Simulation summary

Au diffusion along the Σ5 (310)[001] symmetric tilt grain boundary in fcc Cu / PBEsol (remark: the same calculation in r2SCAN missed its lab check) / E_m(Au_Cu–V_Cu) along [001] 1.01 eV / E_m(Au_Cu–V_Cu) along [1-30] 1.22 eV / E_m(Au_i) along [001], interstitial or interstitialcy 1.20 eV / E_m(Au_i) along [1-30], interstitial or interstitialcy 1.35 eV